| formula | space group | system | functional | remark | result |
|---|---|---|---|---|---|
| TiHfPbCaO6 | I-4 | (110) plane strained biaxially by -1% | DFT (PBE) | - | average volume per atom 12.7 Å³ per atom |
| Sr2CaTi3O9 | Cmmm | -1% uniaxial strain along [010] | DFT-LDA | - | a-axis lattice constant 5.457 Å; unit-cell parameter b 16.14 Å; c-axis lattice parameter 3.852 Å; density ρ 4.923 g/cm^3; ⟨dNN⟩ 2.067 Å; min. Ca–1NN distance 2.644 Å |
| ordered Si2.5Ge0.5C2 | Imm2 | - | TPSS | - | formation energy from the elements -0.06 eV atom⁻¹ |
| Al2InScO6 | P-3m1 | +1% [11-20] uniaxial strain | SevenNet-0 (machine-learned potential) | - | strain energy 0.623 meV atom⁻¹; uniaxial stress (+ tensile, − compressive) 1.812 GPa |
| Cr2Mg3Si | Fd-3m | - | DFT (PBE) | - | a-axis lattice constant 11.79 Å |
| ordered AlTe0.5Se0.5 | R3m | - | DFT-LDA | doubtful | conduction-band effective mass 0.37 m_e |
| 4H-silicon carbide | - | at 5 GPa | PET-MAD-S 1.6 (machine-learned potential) | - | frequency of the lowest Γ-point optical mode (negative values denote imaginary frequencies) 191.2 cm^-1 |
| CaF2 | Fm-3m | - | SCAN | - | conduction-band effective mass 0.56 m_e |
| Si2Bi2O | I4/mmm | at 3 GPa | PBE+D3(BJ) | - | average volume per atom 27.8 Å³ per atom |
| TiZrBa2O6 | P4/mmm | at 2 GPa | PW91 | - | computed minimum vertical band gap 1.996 eV |
| ordered HfS0.6Se1.4 | Cm | - | PBE+D3(BJ) | - | density ρ 7.244 g/cm^3; ⟨dNN⟩ 2.596 Å; a-axis lattice constant 22.51 Å; unit-cell parameter b 3.685 Å; c-axis lattice parameter 8.803 Å; β (conventional cell) 104.6 ° |
| RbZn2BO3F2 | R32 | - | AM05 | - | hole effective mass (harmonic mean over directions) 1.998 m_e |
| HfZrSnSiO8 | Pmmm | - | MACE-MPA-0 (machine-learned potential) | - | frequency of the lowest Γ-point optical mode (negative values denote imaginary frequencies) -112.7 cm^-1 |
| Sn4C3Ge | R3m | (0001) plane strained biaxially by +0.8% | DFT-LDA | - | average volume per atom 17.9 Å³ per atom |
| MnP-type nickel monosilicide | Pnma | (001) plane strained biaxially by +2% | GFN1-xTB (tight binding) | doubtful: it relaxed to a cell whose proportions differ from the given one's by over 8% | strain energy 3.635 meV atom⁻¹; mean in-plane stress σ∥ (positive = tensile) 2.331 GPa |
| Ni2Pt2GeSi3 | Pm | - | revPBE | doubtful: it includes the strain energy of another functional's geometry | formation energy from the elements -0.47 eV atom⁻¹ |